| Crystal | Space group | Functional | Remark | Enthalpy of formation [eV atom⁻¹] | observed |
|---|---|---|---|---|---|
| Ru4GeSn3 | R3 | SevenNet-l3i5 (machine-learned potential) | - | -0.08 | - |
| cubic barium titanium oxide | Pm3̄m | PBEsol | - | -3.22 | BaTiO3 (P4mm): formation enthalpy -3.4405 eV/atom (298 K) |
| PbCd₃S₄ | R3m | PBE | doubtful: it includes the strain energy of another functional's geometry | -0.58 | - |
| CdAgCu₂ | P4/mmm | PBE | doubtful: it relaxed to a cell whose proportions differ from the given one's by over 8% | 0.05 | - |